formula  space group  theory  result
monoclinic InSbTe3  P21/m, #11  HSE06  calculated band gap 0.00 eV
tetragonal Rb2Ca2BiP  P4mm, #99  HSE06  calculated least direct gap 1.71 eV; calculated band gap with spin-orbit coupling 1.23 eV; calculated least direct gap with spin-orbit coupling 1.24 eV
monoclinic Y6C3Te2  C2/m, #12  r2SCAN  elastic constant (C46) 11.2 GPa
orthorhombic BaSn2Bi  Cmcm, #63  r2SCAN+rVV10  states at the Fermi level 0.57 per eV per atom